Computed values

Q: What does r2SCAN on HSE06 geometries give for the complex formed by a substitutional S atom and a substitutional Sb atom in Si (charge 0, spin 1/2, about C3v symmetry, nucleus: Si with 1 S at 2.31 Å and 3 Si at 2.33 to 2.35 Å, with the most spin, mean of 3 alike) (remark: the cell is far too small for this state; the isotropic part lacks core polarization)?
A: The isotropic ²⁹Si hyperfine coupling a is -33.6 MHz and the axial ²⁹Si hyperfine coupling b (A∥ = a + 2b) is -9.46 MHz.

Q: What does PBE0-D3(BJ)/SMD//B3LYP-D4 give for the breaking of the Si-N bond of the SiN_x model cluster Si(NHSiH3)2(NH2)-NH2 by the HF/H3O⁺ pair in water (3 further explicit waters, etchant at 1 mol/L, its parts already together, a second alternative to the lowest path found, associative path) (remark: this method missed its lab check; rough, as a constrained structure stands in for a saddle; ωB97M-V's Si-N barriers are far below those from measured etch rates)?
A: The Gibbs energy barrier at 25 °C (largest rise from the reactants or any minimum reached first) is 38.9 kJ/mol.

Task: estimate the RPBE on r2SCAN geometries result for interstitial Ta in Mo2C (Pbcn) (remark: not checked against measurements; it pushes an atom of Mo off its site).
Answer: solution energy (against bulk Ta) 4.98 eV

Q: What does HISS give for an O vacancy holding one H in amorphous In-Sn oxide (In:Sn = 5:1) (mean over sites) (remark: a learned potential made the glass; not checked against measurements; in r2SCAN it would probably ionise first at most sites)?
A: The lowest single-hop barrier (charge +1, H moves among the metals) is 1.61 eV.